Simulation summary

- W₃SnS₇Se (space group P3m1), v_W× (site 2 of 3), 36-atom cell, from the pure elements: r2SCAN+rVV10 formation energy 5.36 eV
- SrAl (space group Cmcm), neutral Al vacancy (4-fold site), 32-atom cell, Al-rich: SevenNet-l3i5 (machine-learned potential) formation energy 1.11 eV